Relaxed structures from a DFT study of these cases:
- a 2-atom Mn cluster on Ir(111)
- a single Mn adatom on Ir(111)
- a 3-atom Mn cluster on Ir(111)
- a 4-atom Mn cluster on Ir(111)
- a 5-atom Mn cluster on Ir(111)
- a 6-atom Mn cluster on Ir(111)

They can include metastable forms and reference structures, such as a clean host or a free molecule. Learned potentials proposed many of the starting structures, and made any amorphous part.

A slab (Ir64Mn5, net moment 4.7 μB), relaxed in r2SCAN+rVV10 with the first 32 atoms held:
69
Lattice="10.8442 0 0 5.4221 9.3913 0 0 0 25.1" pbc="T T F"
Ir 1.356 0.783 2
Ir 4.067 0.783 2
Ir 6.778 0.783 2
Ir 9.489 0.783 2
Ir 2.711 3.13 2
Ir 5.422 3.13 2
Ir 8.133 3.13 2
Ir 10.844 3.13 2
Ir 4.067 5.478 2
Ir 6.778 5.478 2
Ir 9.489 5.478 2
Ir 12.2 5.478 2
Ir 5.422 7.826 2
Ir 8.133 7.826 2
Ir 10.844 7.826 2
Ir 13.555 7.826 2
Ir 2.711 1.565 4.214
Ir 5.422 1.565 4.214
Ir 8.133 1.565 4.214
Ir 10.844 1.565 4.214
Ir 4.067 3.913 4.214
Ir 6.778 3.913 4.214
Ir 9.489 3.913 4.214
Ir 12.2 3.913 4.214
Ir 5.422 6.261 4.214
Ir 8.133 6.261 4.214
Ir 10.844 6.261 4.214
Ir 13.555 6.261 4.214
Ir 6.778 8.609 4.214
Ir 9.489 8.609 4.214
Ir 12.2 8.609 4.214
Ir 14.911 8.609 4.214
Ir 6.784 2.343 6.403
Ir 4.059 2.353 6.389
Ir 9.489 2.359 6.402
Ir 12.2 2.352 6.396
Ir 5.411 4.695 6.387
Ir 8.132 4.701 6.393
Ir 10.848 4.701 6.403
Ir 13.552 4.696 6.393
Ir 4.067 7.04 6.39
Ir 6.781 7.038 6.395
Ir 9.491 7.042 6.41
Ir 12.199 7.035 6.4
Ir 5.428 9.389 6.396
Ir 8.141 9.389 6.404
Ir 10.838 9.386 6.401
Ir 13.547 9.389 6.399
Ir 1.343 0.792 8.572
Ir 4.062 0.8 8.626
Ir 6.787 0.801 8.579
Ir 9.495 0.787 8.566
Ir 2.724 3.119 8.569
Ir 5.418 3.127 8.564
Ir 8.12 3.116 8.578
Ir 10.848 3.104 8.622
Ir 4.076 5.472 8.566
Ir 6.742 5.465 8.599
Ir 9.45 5.469 8.594
Ir 12.239 5.461 8.632
Ir 5.417 7.835 8.569
Ir 8.106 7.843 8.65
Ir 13.605 7.849 8.596
Ir 10.851 7.856 8.598
Mn 10.765 4.793 10.64
Mn 12.26 7.169 10.636
Mn 8.078 6.137 10.664
Mn 9.575 8.53 10.674
Mn 10.182 6.644 12.475

A slab (Ir64Mn5, net moment 4 μB), relaxed in RPBE with the first 32 atoms held:
69
Lattice="10.9924 0 0 5.4962 9.5197 0 0 0 25.4431" pbc="T T F"
Ir 1.375 0.794 2.027
Ir 4.122 0.794 2.027
Ir 6.871 0.794 2.027
Ir 9.619 0.794 2.027
Ir 2.748 3.173 2.027
Ir 5.496 3.173 2.027
Ir 8.244 3.173 2.027
Ir 10.992 3.173 2.027
Ir 4.122 5.553 2.027
Ir 6.871 5.553 2.027
Ir 9.619 5.553 2.027
Ir 12.367 5.553 2.027
Ir 5.496 7.933 2.027
Ir 8.244 7.933 2.027
Ir 10.992 7.933 2.027
Ir 13.74 7.933 2.027
Ir 2.748 1.586 4.272
Ir 5.496 1.586 4.272
Ir 8.244 1.586 4.272
Ir 10.992 1.586 4.272
Ir 4.122 3.966 4.272
Ir 6.871 3.966 4.272
Ir 9.619 3.966 4.272
Ir 12.367 3.966 4.272
Ir 5.496 6.347 4.272
Ir 8.244 6.347 4.272
Ir 10.992 6.347 4.272
Ir 13.74 6.347 4.272
Ir 6.871 8.727 4.272
Ir 9.619 8.727 4.272
Ir 12.367 8.727 4.272
Ir 15.115 8.727 4.272
Ir 1.375 2.377 6.478
Ir 4.122 2.384 6.472
Ir 6.874 2.382 6.479
Ir 9.611 2.376 6.478
Ir 2.756 4.765 6.477
Ir 5.495 4.768 6.497
Ir 8.231 4.762 6.488
Ir 10.992 4.762 6.482
Ir 4.13 7.143 6.5
Ir 6.859 7.141 6.493
Ir 9.613 7.146 6.481
Ir 12.375 7.146 6.48
Ir 8.235 9.517 6.481
Ir 11 9.517 6.475
Ir 13.75 9.514 6.496
Ir 16.482 9.518 6.484
Ir 1.421 0.834 8.725
Ir 4.126 0.791 8.675
Ir 6.829 0.808 8.726
Ir 9.623 0.863 8.742
Ir 5.489 3.111 8.715
Ir 2.741 3.166 8.678
Ir 8.251 3.181 8.684
Ir 10.995 3.194 8.68
Ir 12.345 5.542 8.676
Ir 9.635 5.55 8.681
Ir 5.504 7.95 8.729
Ir 10.983 7.93 8.68
Ir 8.294 7.955 8.727
Ir 4.069 5.517 8.761
Ir 6.922 5.529 8.757
Ir 13.692 7.895 8.763
Mn 5.501 4.662 10.721
Mn 13.765 9.513 10.713
Mn 0.056 0.076 10.757
Mn 4.168 7.09 10.782
Mn 6.911 7.182 10.764

A slab (Ir64Mn5, net moment 3.8 μB), relaxed in PBEsol with the first 32 atoms held:
69
Lattice="10.834 0 0 5.417 9.3825 0 0 0 25.0764" pbc="T T F"
Ir 1.355 0.782 1.998
Ir 4.063 0.782 1.998
Ir 6.772 0.782 1.998
Ir 9.48 0.782 1.998
Ir 2.708 3.127 1.998
Ir 5.417 3.127 1.998
Ir 8.125 3.127 1.998
Ir 10.834 3.127 1.998
Ir 4.063 5.473 1.998
Ir 6.772 5.473 1.998
Ir 9.48 5.473 1.998
Ir 12.188 5.473 1.998
Ir 5.417 7.819 1.998
Ir 8.125 7.819 1.998
Ir 10.834 7.819 1.998
Ir 13.542 7.819 1.998
Ir 2.708 1.564 4.21
Ir 5.417 1.564 4.21
Ir 8.125 1.564 4.21
Ir 10.834 1.564 4.21
Ir 4.063 3.909 4.21
Ir 6.772 3.909 4.21
Ir 9.48 3.909 4.21
Ir 12.189 3.909 4.21
Ir 5.417 6.255 4.21
Ir 8.125 6.255 4.21
Ir 10.834 6.255 4.21
Ir 13.542 6.255 4.21
Ir 6.772 8.601 4.21
Ir 9.48 8.601 4.21
Ir 12.188 8.601 4.21
Ir 14.897 8.601 4.21
Ir 10.83 -0.001 6.39
Ir 1.356 2.344 6.388
Ir 4.064 2.349 6.386
Ir 6.775 2.347 6.394
Ir 9.473 2.343 6.389
Ir 2.715 4.695 6.388
Ir 5.417 4.698 6.405
Ir 8.113 4.693 6.399
Ir 10.833 4.693 6.393
Ir 4.069 7.038 6.401
Ir 6.763 7.037 6.398
Ir 9.475 7.043 6.393
Ir 12.195 7.042 6.392
Ir 8.118 9.381 6.394
Ir 10.842 9.381 6.39
Ir 13.551 9.378 6.405
Ir 1.399 0.821 8.604
Ir 4.069 0.78 8.555
Ir 6.739 0.792 8.61
Ir 9.488 0.85 8.615
Ir 2.701 3.12 8.558
Ir 5.412 3.07 8.599
Ir 8.131 3.136 8.565
Ir 10.837 3.147 8.559
Ir 4.009 5.436 8.628
Ir 6.822 5.454 8.632
Ir 9.495 5.471 8.56
Ir 12.166 5.462 8.556
Ir 5.419 7.834 8.587
Ir 8.171 7.842 8.607
Ir 10.824 7.816 8.562
Ir 13.496 7.778 8.634
Mn 5.413 4.647 10.53
Mn 13.626 9.341 10.528
Mn 0.046 0.031 10.562
Mn 4.137 6.999 10.581
Mn 6.762 7.103 10.57

A slab (Ir64Mn5, net moment 4.5 μB), relaxed in RPBE with the first 32 atoms held:
69
Lattice="10.9924 0 0 5.4962 9.5197 0 0 0 25.4431" pbc="T T F"
Ir 1.375 0.794 2.027
Ir 4.122 0.794 2.027
Ir 6.871 0.794 2.027
Ir 9.619 0.794 2.027
Ir 2.748 3.173 2.027
Ir 5.496 3.173 2.027
Ir 8.244 3.173 2.027
Ir 10.992 3.173 2.027
Ir 4.122 5.553 2.027
Ir 6.871 5.553 2.027
Ir 9.619 5.553 2.027
Ir 12.367 5.553 2.027
Ir 5.496 7.933 2.027
Ir 8.244 7.933 2.027
Ir 10.992 7.933 2.027
Ir 13.74 7.933 2.027
Ir 2.748 1.586 4.272
Ir 5.496 1.586 4.272
Ir 8.244 1.586 4.272
Ir 10.992 1.586 4.272
Ir 4.122 3.966 4.272
Ir 6.871 3.966 4.272
Ir 9.619 3.966 4.272
Ir 12.367 3.966 4.272
Ir 5.496 6.347 4.272
Ir 8.244 6.347 4.272
Ir 10.992 6.347 4.272
Ir 13.74 6.347 4.272
Ir 6.871 8.727 4.272
Ir 9.619 8.727 4.272
Ir 12.367 8.727 4.272
Ir 15.115 8.727 4.272
Ir 0.005 0.004 6.477
Ir 2.748 0.013 6.49
Ir 5.492 0.004 6.477
Ir 8.244 0.001 6.486
Ir 1.38 2.379 6.493
Ir 4.116 2.379 6.493
Ir 6.862 2.381 6.479
Ir 9.627 2.381 6.478
Ir 2.748 4.753 6.491
Ir 5.486 4.758 6.479
Ir 8.245 4.763 6.475
Ir 11.003 4.758 6.479
Ir 4.124 7.133 6.483
Ir 6.872 7.15 6.48
Ir 9.617 7.15 6.48
Ir 12.365 7.133 6.483
Ir 1.316 0.755 8.742
Ir 4.181 0.755 8.743
Ir 6.889 0.788 8.683
Ir 9.6 0.788 8.682
Ir 2.748 3.175 8.719
Ir 5.56 3.201 8.727
Ir 8.244 3.18 8.676
Ir 10.929 3.201 8.727
Ir 4.15 5.585 8.733
Ir 6.875 5.559 8.677
Ir 9.614 5.559 8.677
Ir 12.339 5.585 8.733
Ir 5.484 7.923 8.682
Ir 8.244 7.906 8.737
Ir 11.005 7.923 8.683
Ir 13.741 7.943 8.686
Mn 4.249 2.366 10.725
Mn 12.239 2.366 10.724
Mn 2.747 0.071 10.78
Mn 2.751 4.693 10.781
Mn 2.746 2.439 12.705

A slab (Ir64Mn5, net moment 4.7 μB), relaxed in PBEsol with the first 32 atoms held:
69
Lattice="10.834 0 0 5.417 9.3825 0 0 0 25.0764" pbc="T T F"
Ir 1.355 0.782 1.998
Ir 4.063 0.782 1.998
Ir 6.772 0.782 1.998
Ir 9.48 0.782 1.998
Ir 2.708 3.127 1.998
Ir 5.417 3.127 1.998
Ir 8.125 3.127 1.998
Ir 10.834 3.127 1.998
Ir 4.063 5.473 1.998
Ir 6.772 5.473 1.998
Ir 9.48 5.473 1.998
Ir 12.188 5.473 1.998
Ir 5.417 7.819 1.998
Ir 8.125 7.819 1.998
Ir 10.834 7.819 1.998
Ir 13.542 7.819 1.998
Ir 2.708 1.564 4.21
Ir 5.417 1.564 4.21
Ir 8.125 1.564 4.21
Ir 10.834 1.564 4.21
Ir 4.063 3.909 4.21
Ir 6.772 3.909 4.21
Ir 9.48 3.909 4.21
Ir 12.189 3.909 4.21
Ir 5.417 6.255 4.21
Ir 8.125 6.255 4.21
Ir 10.834 6.255 4.21
Ir 13.542 6.255 4.21
Ir 6.772 8.601 4.21
Ir 9.48 8.601 4.21
Ir 12.188 8.601 4.21
Ir 14.897 8.601 4.21
Ir 0.003 0.003 6.388
Ir 2.709 0.012 6.398
Ir 5.414 0.002 6.388
Ir 8.126 0.001 6.397
Ir 1.358 2.345 6.398
Ir 4.059 2.345 6.398
Ir 6.764 2.346 6.391
Ir 9.487 2.346 6.391
Ir 2.709 4.687 6.398
Ir 5.409 4.69 6.393
Ir 8.126 4.695 6.389
Ir 10.843 4.69 6.393
Ir 4.064 7.032 6.394
Ir 6.773 7.046 6.393
Ir 9.478 7.046 6.393
Ir 12.187 7.032 6.394
Ir 1.298 0.742 8.611
Ir 4.119 0.742 8.612
Ir 6.789 0.777 8.56
Ir 9.462 0.777 8.56
Ir 2.709 3.128 8.579
Ir 8.126 3.134 8.557
Ir 5.481 3.157 8.608
Ir 10.771 3.157 8.608
Ir 4.088 5.501 8.608
Ir 6.777 5.48 8.559
Ir 9.474 5.48 8.558
Ir 12.163 5.501 8.608
Ir 5.405 7.807 8.563
Ir 8.126 7.798 8.614
Ir 10.847 7.807 8.563
Ir 13.543 7.828 8.564
Mn 4.143 2.331 10.517
Mn 12.109 2.331 10.516
Mn 2.708 0.107 10.599
Mn 2.708 4.608 10.587
Mn 2.705 2.407 12.329

A slab (Ir64Mn6), relaxed in r2SCAN+rVV10 with the first 32 atoms held:
70
Lattice="10.8442 0 0 5.4221 9.3913 0 0 0 25.1" pbc="T T F"
Ir 1.356 0.783 2
Ir 4.067 0.783 2
Ir 6.778 0.783 2
Ir 9.489 0.783 2
Ir 2.711 3.13 2
Ir 5.422 3.13 2
Ir 8.133 3.13 2
Ir 10.844 3.13 2
Ir 4.067 5.478 2
Ir 6.778 5.478 2
Ir 9.489 5.478 2
Ir 12.2 5.478 2
Ir 5.422 7.826 2
Ir 8.133 7.826 2
Ir 10.844 7.826 2
Ir 13.555 7.826 2
Ir 2.711 1.565 4.214
Ir 5.422 1.565 4.214
Ir 8.133 1.565 4.214
Ir 10.844 1.565 4.214
Ir 4.067 3.913 4.214
Ir 6.778 3.913 4.214
Ir 9.489 3.913 4.214
Ir 12.2 3.913 4.214
Ir 5.422 6.261 4.214
Ir 8.133 6.261 4.214
Ir 10.844 6.261 4.214
Ir 13.555 6.261 4.214
Ir 6.778 8.609 4.214
Ir 9.489 8.609 4.214
Ir 12.2 8.609 4.214
Ir 14.911 8.609 4.214
Ir 2.701 -0.001 6.396
Ir 5.421 0 6.402
Ir 8.143 0 6.403
Ir 10.842 0.005 6.41
Ir 9.49 2.349 6.407
Ir 4.056 2.357 6.404
Ir 6.779 2.356 6.397
Ir 12.188 2.352 6.417
Ir 5.42 4.687 6.385
Ir 8.138 4.692 6.406
Ir 10.845 4.693 6.408
Ir 13.549 4.693 6.412
Ir 6.786 7.046 6.381
Ir 9.484 7.036 6.398
Ir 12.205 7.036 6.395
Ir 14.905 7.048 6.384
Ir 1.399 0.76 8.632
Ir 4.083 0.772 8.567
Ir 6.759 0.774 8.566
Ir 9.447 0.756 8.646
Ir 5.418 3.126 8.571
Ir 8.087 3.103 8.631
Ir 10.835 3.135 8.613
Ir 4.113 5.505 8.589
Ir 6.74 5.5 8.592
Ir 9.495 5.533 8.634
Ir 12.204 5.534 8.64
Ir 5.427 7.771 8.584
Ir 8.139 7.828 8.57
Ir 10.845 7.849 8.565
Ir 13.553 7.829 8.569
Ir 2.747 3.099 8.652
Mn 8.088 4.742 10.607
Mn 2.847 4.752 10.619
Mn 5.438 9.233 10.617
Mn 1.353 2.288 10.697
Mn 9.417 2.305 10.696
Mn 10.901 4.75 10.681

A slab (Ir64Mn6, net moment 8.6 μB), relaxed in r2SCAN+rVV10 with the first 32 atoms held:
70
Lattice="10.8442 0 0 5.4221 9.3913 0 0 0 25.1" pbc="T T F"
Ir 1.356 0.783 2
Ir 4.067 0.783 2
Ir 6.778 0.783 2
Ir 9.489 0.783 2
Ir 2.711 3.13 2
Ir 5.422 3.13 2
Ir 8.133 3.13 2
Ir 10.844 3.13 2
Ir 4.067 5.478 2
Ir 6.778 5.478 2
Ir 9.489 5.478 2
Ir 12.2 5.478 2
Ir 5.422 7.826 2
Ir 8.133 7.826 2
Ir 10.844 7.826 2
Ir 13.555 7.826 2
Ir 2.711 1.565 4.214
Ir 5.422 1.565 4.214
Ir 8.133 1.565 4.214
Ir 10.844 1.565 4.214
Ir 4.067 3.913 4.214
Ir 6.778 3.913 4.214
Ir 9.489 3.913 4.214
Ir 12.2 3.913 4.214
Ir 5.422 6.261 4.214
Ir 8.133 6.261 4.214
Ir 10.844 6.261 4.214
Ir 13.555 6.261 4.214
Ir 6.778 8.609 4.214
Ir 9.489 8.609 4.214
Ir 12.2 8.609 4.214
Ir 14.911 8.609 4.214
Ir 0.008 0.003 6.407
Ir 5.415 0.003 6.388
Ir 8.137 -0.001 6.388
Ir 1.35 2.335 6.409
Ir 4.068 2.341 6.4
Ir 6.779 2.358 6.394
Ir 9.492 2.353 6.395
Ir 2.712 4.695 6.407
Ir 5.43 4.7 6.396
Ir 8.134 4.704 6.405
Ir 10.84 4.691 6.396
Ir 4.075 7.048 6.392
Ir 6.784 7.049 6.415
Ir 9.486 7.039 6.403
Ir 12.196 7.048 6.397
Ir 8.128 9.383 6.416
Ir 4.101 0.808 8.612
Ir 6.778 0.789 8.56
Ir 9.436 0.812 8.593
Ir 2.716 3.145 8.572
Ir 5.415 3.123 8.569
Ir 8.128 3.106 8.614
Ir 10.854 3.128 8.576
Ir 6.729 5.45 8.635
Ir 9.541 5.444 8.619
Ir 4.048 5.469 8.568
Ir 12.215 5.475 8.574
Ir 5.365 7.812 8.614
Ir 8.151 7.815 8.624
Ir 13.547 7.826 8.565
Ir 10.9 7.856 8.594
Ir 1.373 0.828 8.66
Mn 10.733 0.045 10.618
Mn 6.621 7.01 10.632
Mn 9.746 6.986 10.637
Mn 8.146 4.708 10.669
Mn 8.237 9.35 10.69
Mn 8.138 7.092 12.607

A slab (Ir64Mn6, net moment 0.1 μB), relaxed in RPBE with the first 32 atoms held:
70
Lattice="10.9924 0 0 5.4962 9.5197 0 0 0 25.4431" pbc="T T F"
Ir 1.375 0.794 2.027
Ir 4.122 0.794 2.027
Ir 6.871 0.794 2.027
Ir 9.619 0.794 2.027
Ir 2.748 3.173 2.027
Ir 5.496 3.173 2.027
Ir 8.244 3.173 2.027
Ir 10.992 3.173 2.027
Ir 4.122 5.553 2.027
Ir 6.871 5.553 2.027
Ir 9.619 5.553 2.027
Ir 12.367 5.553 2.027
Ir 5.496 7.933 2.027
Ir 8.244 7.933 2.027
Ir 10.992 7.933 2.027
Ir 13.74 7.933 2.027
Ir 2.748 1.586 4.272
Ir 5.496 1.586 4.272
Ir 8.244 1.586 4.272
Ir 10.992 1.586 4.272
Ir 4.122 3.966 4.272
Ir 6.871 3.966 4.272
Ir 9.619 3.966 4.272
Ir 12.367 3.966 4.272
Ir 5.496 6.347 4.272
Ir 8.244 6.347 4.272
Ir 10.992 6.347 4.272
Ir 13.74 6.347 4.272
Ir 6.871 8.727 4.272
Ir 9.619 8.727 4.272
Ir 12.367 8.727 4.272
Ir 15.115 8.727 4.272
Ir 2.736 -0.001 6.48
Ir 5.496 0.001 6.482
Ir 8.256 0.001 6.487
Ir 10.99 0.006 6.495
Ir 4.111 2.392 6.488
Ir 6.872 2.39 6.481
Ir 9.62 2.382 6.489
Ir 12.355 2.384 6.497
Ir 5.495 4.754 6.476
Ir 8.251 4.758 6.493
Ir 10.993 4.756 6.488
Ir 13.735 4.756 6.498
Ir 6.878 7.14 6.472
Ir 9.613 7.133 6.481
Ir 12.373 7.132 6.48
Ir 15.111 7.144 6.472
Ir 4.141 0.782 8.677
Ir 6.85 0.784 8.677
Ir 5.49 3.167 8.685
Ir 10.979 3.179 8.722
Ir 4.169 5.579 8.716
Ir 6.837 5.573 8.723
Ir 5.502 7.877 8.711
Ir 8.252 7.937 8.684
Ir 13.738 7.937 8.682
Ir 10.993 7.959 8.676
Ir 1.423 0.768 8.752
Ir 9.571 0.765 8.767
Ir 2.784 3.136 8.773
Ir 8.191 3.14 8.753
Ir 9.63 5.615 8.757
Ir 12.371 5.617 8.758
Mn 2.826 4.792 10.724
Mn 8.268 4.769 10.714
Mn 5.523 9.415 10.723
Mn 12.291 2.333 10.803
Mn 9.568 2.361 10.804
Mn 11.059 4.778 10.783

A slab (Ir64Mn6, net moment 0.1 μB), relaxed in PBEsol with the first 32 atoms held:
70
Lattice="10.834 0 0 5.417 9.3825 0 0 0 25.0764" pbc="T T F"
Ir 1.355 0.782 1.998
Ir 4.063 0.782 1.998
Ir 6.772 0.782 1.998
Ir 9.48 0.782 1.998
Ir 2.708 3.127 1.998
Ir 5.417 3.127 1.998
Ir 8.125 3.127 1.998
Ir 10.834 3.127 1.998
Ir 4.063 5.473 1.998
Ir 6.772 5.473 1.998
Ir 9.48 5.473 1.998
Ir 12.188 5.473 1.998
Ir 5.417 7.819 1.998
Ir 8.125 7.819 1.998
Ir 10.834 7.819 1.998
Ir 13.542 7.819 1.998
Ir 2.708 1.564 4.21
Ir 5.417 1.564 4.21
Ir 8.125 1.564 4.21
Ir 10.834 1.564 4.21
Ir 4.063 3.909 4.21
Ir 6.772 3.909 4.21
Ir 9.48 3.909 4.21
Ir 12.189 3.909 4.21
Ir 5.417 6.255 4.21
Ir 8.125 6.255 4.21
Ir 10.834 6.255 4.21
Ir 13.542 6.255 4.21
Ir 6.772 8.601 4.21
Ir 9.48 8.601 4.21
Ir 12.188 8.601 4.21
Ir 14.897 8.601 4.21
Ir 5.416 0.001 6.393
Ir 8.135 0 6.396
Ir 10.831 0.004 6.405
Ir 9.48 2.346 6.391
Ir 12.179 2.348 6.398
Ir 4.053 2.356 6.399
Ir 6.771 2.355 6.392
Ir 5.416 4.687 6.393
Ir 8.132 4.69 6.402
Ir 10.836 4.689 6.391
Ir 13.538 4.688 6.408
Ir 6.778 7.036 6.388
Ir 9.475 7.031 6.393
Ir 12.195 7.031 6.39
Ir 14.895 7.04 6.389
Ir 8.115 9.381 6.392
Ir 1.402 0.76 8.623
Ir 4.081 0.772 8.557
Ir 6.752 0.773 8.556
Ir 9.432 0.757 8.636
Ir 2.74 3.089 8.645
Ir 5.409 3.121 8.568
Ir 8.073 3.094 8.621
Ir 10.82 3.134 8.58
Ir 4.105 5.496 8.601
Ir 6.745 5.489 8.608
Ir 9.494 5.534 8.629
Ir 12.193 5.538 8.627
Ir 5.424 7.767 8.597
Ir 8.133 7.823 8.566
Ir 10.835 7.844 8.556
Ir 13.54 7.824 8.564
Mn 2.73 4.698 10.535
Mn 8.207 4.664 10.53
Mn 5.442 9.33 10.533
Mn 12.056 2.322 10.607
Mn 9.465 2.352 10.606
Mn 10.906 4.666 10.583

A slab (Ir64Mn6, net moment 8.5 μB), relaxed in RPBE with the first 32 atoms held:
70
Lattice="10.9924 0 0 5.4962 9.5197 0 0 0 25.4431" pbc="T T F"
Ir 1.375 0.794 2.027
Ir 4.122 0.794 2.027
Ir 6.871 0.794 2.027
Ir 9.619 0.794 2.027
Ir 2.748 3.173 2.027
Ir 5.496 3.173 2.027
Ir 8.244 3.173 2.027
Ir 10.992 3.173 2.027
Ir 4.122 5.553 2.027
Ir 6.871 5.553 2.027
Ir 9.619 5.553 2.027
Ir 12.367 5.553 2.027
Ir 5.496 7.933 2.027
Ir 8.244 7.933 2.027
Ir 10.992 7.933 2.027
Ir 13.74 7.933 2.027
Ir 2.748 1.586 4.272
Ir 5.496 1.586 4.272
Ir 8.244 1.586 4.272
Ir 10.992 1.586 4.272
Ir 4.122 3.966 4.272
Ir 6.871 3.966 4.272
Ir 9.619 3.966 4.272
Ir 12.367 3.966 4.272
Ir 5.496 6.347 4.272
Ir 8.244 6.347 4.272
Ir 10.992 6.347 4.272
Ir 13.74 6.347 4.272
Ir 6.871 8.727 4.272
Ir 9.619 8.727 4.272
Ir 12.367 8.727 4.272
Ir 15.115 8.727 4.272
Ir 0.007 0.001 6.493
Ir 5.489 0.001 6.477
Ir 8.249 0.001 6.475
Ir 1.369 2.365 6.492
Ir 4.125 2.373 6.482
Ir 6.874 2.39 6.479
Ir 9.621 2.384 6.483
Ir 2.749 4.759 6.486
Ir 5.506 4.764 6.479
Ir 8.245 4.769 6.492
Ir 10.987 4.755 6.479
Ir 4.13 7.145 6.475
Ir 6.876 7.145 6.494
Ir 9.616 7.136 6.485
Ir 12.363 7.144 6.48
Ir 8.24 9.512 6.495
Ir 4.157 0.821 8.731
Ir 6.873 0.801 8.675
Ir 9.567 0.823 8.721
Ir 2.753 3.188 8.682
Ir 5.488 3.166 8.68
Ir 8.239 3.154 8.739
Ir 11.005 3.171 8.687
Ir 4.101 5.541 8.677
Ir 9.678 5.516 8.74
Ir 12.384 5.548 8.682
Ir 5.433 7.914 8.735
Ir 8.261 7.926 8.72
Ir 13.729 7.932 8.678
Ir 11.051 7.96 8.724
Ir 1.396 0.842 8.78
Ir 6.814 5.527 8.757
Mn 10.927 0.009 10.728
Mn 6.778 7.149 10.736
Mn 9.781 7.099 10.739
Mn 8.243 4.837 10.786
Mn 8.361 9.444 10.802
Mn 8.246 7.197 12.697

A slab (Ir64Mn6, net moment 8.6 μB), relaxed in PBEsol with the first 32 atoms held:
70
Lattice="10.834 0 0 5.417 9.3825 0 0 0 25.0764" pbc="T T F"
Ir 1.355 0.782 1.998
Ir 4.063 0.782 1.998
Ir 6.772 0.782 1.998
Ir 9.48 0.782 1.998
Ir 2.708 3.127 1.998
Ir 5.417 3.127 1.998
Ir 8.125 3.127 1.998
Ir 10.834 3.127 1.998
Ir 4.063 5.473 1.998
Ir 6.772 5.473 1.998
Ir 9.48 5.473 1.998
Ir 12.188 5.473 1.998
Ir 5.417 7.819 1.998
Ir 8.125 7.819 1.998
Ir 10.834 7.819 1.998
Ir 13.542 7.819 1.998
Ir 2.708 1.564 4.21
Ir 5.417 1.564 4.21
Ir 8.125 1.564 4.21
Ir 10.834 1.564 4.21
Ir 4.063 3.909 4.21
Ir 6.772 3.909 4.21
Ir 9.48 3.909 4.21
Ir 12.189 3.909 4.21
Ir 5.417 6.255 4.21
Ir 8.125 6.255 4.21
Ir 10.834 6.255 4.21
Ir 13.542 6.255 4.21
Ir 6.772 8.601 4.21
Ir 9.48 8.601 4.21
Ir 12.188 8.601 4.21
Ir 14.897 8.601 4.21
Ir 0.006 0.001 6.405
Ir 5.412 0 6.393
Ir 8.131 0.001 6.39
Ir 1.349 2.333 6.402
Ir 4.066 2.34 6.393
Ir 9.481 2.349 6.399
Ir 6.776 2.354 6.394
Ir 2.709 4.69 6.395
Ir 5.424 4.694 6.39
Ir 8.126 4.7 6.402
Ir 10.83 4.686 6.39
Ir 4.067 7.04 6.385
Ir 6.775 7.041 6.395
Ir 9.48 7.034 6.391
Ir 12.185 7.041 6.392
Ir 8.122 9.379 6.399
Ir 1.377 0.828 8.648
Ir 4.098 0.808 8.608
Ir 6.777 0.79 8.558
Ir 9.436 0.808 8.607
Ir 2.714 3.141 8.561
Ir 5.41 3.121 8.562
Ir 8.12 3.115 8.621
Ir 10.846 3.125 8.569
Ir 6.716 5.449 8.628
Ir 9.537 5.437 8.612
Ir 4.041 5.46 8.555
Ir 12.205 5.468 8.561
Ir 5.349 7.798 8.605
Ir 8.14 7.813 8.574
Ir 10.891 7.844 8.609
Ir 13.531 7.817 8.559
Mn 9.57 7.009 10.546
Mn 6.74 7.08 10.526
Mn 5.407 9.352 10.549
Mn 8.121 4.827 10.608
Mn 8.245 9.286 10.606
Mn 8.075 7.132 12.363
